When ZrGe3O8 (P2/c) (P2/c order with 50% unlike pairs) is calculated with SCAN (remark: doubtful: it includes the strain energy of another functional's geometry), the ΔE$_f$ is -2.2 eV/atom.